Simulation summary

1. Ba2MnTeO6 (Fm-3m), +1.5% biaxial strain in the (001) plane: PBE0 (remark: not the ground state) calculated band gap 2.90 eV
2. HfTaNi4Si4 (Cmmm), at 15 GPa: HSE06 hybrid DFT calculated band gap 0.00 eV
3. rhombohedral NiPtTi$_2$Ge$_2$ (R3m): evGW0@r2SCAN calculated band gap 1.10 eV
4. rhombohedral Bi$_2$Sr$_3$Se$_6$ (R-3m), under uniaxial strain of -1.5% in the [1-100] direction: HISS calculated band gap 1.50 eV
5. delafossite InCuO$_2$, shear strain of +3.6% between the [0001] and [1-100] directions: HSE06 hybrid DFT calculated band gap 1.70 eV
6. rhombohedral TlBa$_2$NaI$_6$ (R3): DFT-LDA calculated band gap 3.51 eV
7. VPt2 (I4/mmm): HSE06 hybrid DFT calculated band gap 0.00 eV
8. NbPtGa (F-43m): HSE06 hybrid DFT calculated band gap 1.09 eV
9. AgCu2PS4 (Pmn21): DFT-LDA calculated band gap 1.03 eV
10. hexagonal Ti$_2$S (P6$_3$/mmc): DFT-LDA calculated band gap 0.00 eV [observed: Ti2S (Pnnm): band gap = 0 eV (metallic, no gap)]
11. Rb2InLuS4 (P2/m), on the lattice of Rb2InScS4: DFT (PBEsol) calculated band gap 1.41 eV
12. tetragonal Pt$_3$Hf$_3$Ge$_2$C (I-4m2): DFT (PBEsol) calculated band gap 0.00 eV
13. orthorhombic SnCu$_2$S$_3$ (Imm2), under 12 GPa pressure: r2SCAN meta-GGA (remark: doubtful: the gap is so narrow that the bands may be crossed or inverted) calculated band gap 0.06 eV
14. tetragonal HgTi$_8$ (I4/mmm): HSE06 hybrid DFT calculated band gap 0.00 eV
15. tetragonal PtCaCN (P4/nmm): DFT-LDA calculated band gap 0.00 eV
16. monoclinic Ni$_2$Ir$_3$ (C2/m): HISS calculated band gap 0.00 eV
17. rhombohedral Sn$_2$Pb$_3$S$_2$Se$_3$ (R3m): HISS+SOC (remark: doubtful: the cells may differ in a second way, such as a distortion that only some of them made, so their differences needn't come from the stated change) calculated band gap 0.59 eV
18. trigonal AlInN$_2$ (P3m1), under uniaxial strain of +1.5% in the [0001] direction: DFT (PBEsol) calculated band gap 0.81 eV [observed: Al0.5In0.5N (alloy, wurtzite, P63mc): optical gap = 2.56 eV (film, sputtered on sapphire, degenerate n-type 10^20-10^21 cm-3, Burstein-Moss shifted)]
19. Nb4Ru (I4/m): HSE06 hybrid DFT calculated band gap 0.00 eV
20. cubic In$_6$Cd$_4$O$_{12}$Te (I-43m): DSH calculated band gap 3.05 eV
21. Sr2Pb4Te5S (C2/m): DFT-LDA calculated band gap 1.05 eV
22. tetragonal Al$_2$GaP$_3$ (I-4m2): SOGGA11-X (remark: doubtful: the pseudopotential, basis or grid may have caused an error) calculated band gap 4.04 eV
23. Ba2MgO2I2 (I4/mmm): DD-RSH-CAM+SOC calculated band gap 5.45 eV
24. tetragonal CuPN$_2$ (I-42d), under uniaxial strain of +0.75% in the [110] direction: HSE06 hybrid DFT calculated band gap 3.31 eV